PBEsol gives NiRuGe2(0 0 1) surface (space group P2_1) (14.2-Å-thick slab) a surface energy per unit area of 2.19 J/m².